Simulation summary

The (110) surface of CuMg2InS4 (I-42m) (ending in CuInS2 over S, from the bulk band edges) was studied in DFT-HSE06, where its electron affinity equals 4.0 eV.
Within DFT-HSE06, cubic strontium tin oxide(210) surface (half a plane of SrO termination above SnO2, from the bulk band edges) is found to have an electron affinity of 2.6 eV.
monoclinic AlCs3P2(10-1) surface (P21/c, monoclinic) (Cs termination above Cs and 2 Cs, from the bulk band edges) was studied in r2SCAN+rVV10, where its electron affinity equals 0.5 eV.
Within DFT-HSE06, the (101) surface of AgCuGa2Se4 (I-4) (ending in Se over Ga, from the bulk band edges) is found to have an electron affinity of 4.6 eV.
The (001) surface of Cd2Ge2AsP3 (C2) (ending in half a plane of As over Cd, from the bulk band edges) was studied in DFT-HSE06, where its electron affinity equals 3.5 eV.
Within DFT-HSE06, tetragonal CdHgMg2Se4(110) surface (I-42m, tetragonal) (HgCdSe2 termination above Mg2Se2, from the bulk band edges) is found to have an electron affinity of 4.7 eV.
Within DFT-HSE06, the (001) surface of TlAgS (Pnma) (ending in Ag over S, from the bulk band edges) is found to have an electron affinity of 3.1 eV.
Within r2SCAN+rVV10, the (100) face of orthorhombic BaCu2SnSe4 (barium copper tin selenide) (Ama2, orthorhombic) (half a plane of Ba termination above Se, from the bulk band edges) is found to have an electron affinity of 3.0 eV.
Within r2SCAN+rVV10, monoclinic In2Ag2SeS3(110) surface (C2, monoclinic) (S termination above In, from the bulk band edges) is found to have an electron affinity of 5.3 eV.
The (100) surface of PbSnS3 (Pnma) (ending in Pb over S, from the bulk band edges) was studied in r2SCAN+rVV10, where its electron affinity equals 4.5 eV.
Within DFT-r2SCAN, the (010) face of orthorhombic Sr2PbO4 (strontium orthoplumbate) (Pbam, orthorhombic) (O termination above Pb, from the bulk band edges) is found to have an electron affinity of 4.8 eV.
sulvanite-type copper vanadium telluride(110) surface (half a plane of Cu2Te2 termination above CuVTe2, from the bulk band edges) was studied in r2SCAN+rVV10, where its electron affinity equals 3.7 eV.
orthorhombic HfCrAgS4(001) surface (Imma, orthorhombic) (2 S termination above 2 Hf, from the bulk band edges) was studied in DFT-HSE06, where its electron affinity equals 4.6 eV.
Within DFT-HSE06, triclinic IrCuF6(010) surface (P-1, triclinic) (F termination above 2 F, from the bulk band edges) is found to have an electron affinity of 6.8 eV.
monoclinic VP2O7(100) surface (P21, monoclinic) (O termination above O, from the bulk band edges) was studied in DFT-HSE06, where its electron affinity equals 6.7 eV.
Within r2SCAN+rVV10, sulvanite-type copper tantalum telluride(111) surface (3 Cu termination above 3 Te, from the bulk band edges) is found to have an electron affinity of 4.3 eV.